First-principles data

FeMgRbCsH6 (P3m1) was studied in DFT-PBEsol, where its B_0 equals 22 GPa. Within MACE-MPA-0 (machine-learned potential), Bi substituting for Ge in Sc3GeS2 (P-3m1) (1 in 4) is found to have an energy of substitution of 0.93 eV. Within DFT-r2SCAN, a (11-20)-oriented CdCrO6I surface (P312) (slab thickness = 5.1 Å) (remark: not the ground state) is found to have a maximum site-projected spin moment of 0.867 Bohr magnetons. In3NiRh2Y3 (P-62m) was studied in DFT-r2SCAN, where its a-axis length equals 7.484 Å, its lattice parameter c equals 3.826 Å, its density equals 7.835 g/cc, its mean nearest-neighbour (NN) spacing equals 2.809 Å and its shortest interatomic distance equals 2.663 Å. a (110)-oriented CdSr2PAs surface (Cmc2_1) (slab thickness = 12.6 Å) was studied in DFT-PBEsol, where its surface energy equals 0.95 J/m^2. Within vdW-DF3-opt2, KHBr2 (I4/mcm) is found to have a volume of 26.5 A^3/atom. MgS (Cmc21) was studied in DFT-r2SCAN, where its elastic Debye temperature θ_D equals 377.7 K. Within PET-MAD-S 1.6 (machine-learned potential), a (100)-oriented CdBa2P2 surface (Cmc2_1) (slab thickness = 8.9 Å) is found to have a surface energy of 0.85 J/m^2.